Calculated properties

PET-OMAD-S (machine-learned potential) predicts that CaMgAg₄Se₈ [I4̄, No. 82] (remark: doubtful: the cell and its end members may not have kept one structure) has a ΔE_mix vs. I41/a CaAg₂Se₄ and I41/a MgAg₂Se₄ of 2.767 meV per atom.